Simulation summary

At the r²SCAN+rVV10 level, the etch step (*Si)2SiF2 + H2O2(g) → (*Si)SiF2(OH) + *Si(OH) (H2O2 breaking the Si-Si back bond; once the site has reacted with 1 HF) on Si(111), with one H on each top Si atom (1.15 nm² cell) (remark: not checked against measurements) shows an energy of the product relative to the separated reactants of -4.81 eV.